{"compound": "BaSrF2I2", "space_group": "R-3m", "system": "cesium on the barium site (Cs_Ba), substitution level 1/4", "method": "DFT-LDA", "remark": "doubtful: the moment doesn't fit the electron count, so bands are partly filled on this k-mesh", "net spin magnetization integrated over the cell [Bohr magnetons]": 0.537, "largest local magnetic moment (spin contribution) [Bohr magnetons]": 0.078}
{"compound": "CaAg", "space_group": "Cmcm", "system": "(100) slab, 4.1-Å-thick slab", "method": "PBE+D3(BJ)", "remark": "doubtful", "electronic DOS in a window of about ±0.2 eV centered on the Fermi energy [states/eV per atom]": 0.319}
{"compound": "Ti2AlC MAX phase", "system": "zinc on the aluminum site (Zn_Al), 12.5% Zn substitution", "method": "DFT-LDA", "electronic DOS in a window of about ±0.4 eV centered on the Fermi energy [states/eV per atom]": 0.442}
{"compound": "NbSSe", "system": "sheet", "method": "DFT (PBEsol)", "remark": "doubtful", "work function Φ [eV]": 5.9}
{"compound": "Al6Sb2PAs3", "space_group": "P31m", "method": "PET-MAD-S 1.6 (machine-learned potential)", "ΔH_f [eV atom⁻¹]": -0.5}
{"compound": "CsHfBr3", "space_group": "P63/mmc", "method": "DFT (PBEsol)", "ΔH_f [eV atom⁻¹]": -1.5}
{"compound": "CdZn2Te3", "space_group": "P3m1", "method": "WC", "computed widest gap in the density of states around E_F [eV]": 0.580, "computed occupied-unoccupied gap [eV]": 0.580}
{"compound": "YCu3Te3", "space_group": "R-3", "system": "neutral Y vacancy, 28-atom cell, from the pure elements", "method": "DFT (PBE)", "remark": "doubtful: it includes the strain energy of another functional's geometry", "E_form [eV]": 3.0}
{"compound": "CoCuAl2", "space_group": "Pmn21", "system": "(100) surface, 8.3 Å film", "method": "PW91", "work function Φ [eV]": 4.6}
{"compound": "GeSi3", "space_group": "C2", "system": "antimony on the germanium site (Sb_Ge), 25% Sb substitution", "method": "LAK", "electronic DOS in a window of about ±0.4 eV centered on the Fermi energy [states/eV per atom]": 0.203}
{"compound": "InAlNSb", "space_group": "R3m", "system": "neutral In-on-Al antisite, 28-atom cell", "method": "r2SCAN meta-GGA", "electronic DOS in a window of about ±0.4 eV centered on the Fermi energy [states/eV per atom]": 0.207}
{"compound": "GdCuAl3", "space_group": "I4mm", "system": "(100) surface, 8.3 Å film", "method": "DFT (PBEsol)", "magnetization M [Bohr magnetons per atom]": 1.4}
{"compound": "Mo3TlSe3", "space_group": "P63/m", "system": "(0001) slab, 8.9-Å-thick slab", "method": "DFT (PBEsol)", "E_surf [J m⁻²]": 1.1}
{"compound": "wurtzite ZnO", "space_group": "P63mc", "system": "(10-10) surface, 8.5 Å film", "method": "DFT (PBE)", "electron affinity [eV]": 4.8, "expt.": "electron affinity = 4.6 eV (single crystal, (10-10) face, sputtered and annealed, extrapolated to time zero after annealing, ARUPS)"}
{"compound": "HfZrTi2O8", "space_group": "P2", "system": "neutral copper interstitial defect (Cu_i), calculated in a cell of 36 atoms", "method": "r2SCAN meta-GGA", "remark": "doubtful", "net spin magnetization integrated over the cell [Bohr magnetons]": 0.926}
{"compound": "SnGeS2Se2", "space_group": "Pm", "system": "sheet, 2 layers", "method": "r2SCAN+rVV10", "remark": "doubtful", "electron affinity [eV]": 5.5}